optB88-vdW//rev-vdW-DF2 predicts that NH$_{2}$ on EtCp-precovered Mo(110) (2.3 EtCp/nm²) (1.75 nm² cell) (remark: the same calculation in rev-vdW-DF2 missed its lab check on clean surfaces; the clean surface's cell may differ in width) has an adsorption energy penalty vs. the clean surface (positive = weaker binding) of 0.28 eV.

optB88-vdW//rev-vdW-DF2 predicts that Rh(Me-amd)(CO)2 adsorbed on Rh(111) precovered with 11.4 Al per nm² (1.57 nm² cell, Me-amd: N,N'-dimethylacetamidinate) (remark: the same calculation in rev-vdW-DF2 missed its lab check on clean surfaces; the surface itself rearranges; the layer rearranges into a higher form than its reference, and a lower one may exist; an adsorbed state may be short-lived; it may split as it lands; a ligand is bound by another atom than usual; the layer has a lower arrangement that the search missed; the search may have missed a lower arrangement of the layer; it binds differently on the clean surface) has an adsorption energy penalty vs. the clean surface (positive = weaker binding) of -0.24 eV.

RPBE//rev-vdW-DF2 gives HCOOH* on PhEt-covered Ru(10-15) (1.8 PhEt nm⁻²) (1.69 nm² cell, PhEt: ethylbenzene) (remark: the same calculation in rev-vdW-DF2 missed its lab check on clean surfaces; an adsorbed state may be short-lived; the clean surface's cell may differ in width) an adsorption energy penalty vs. the clean surface (positive = weaker binding) of 0.20 eV.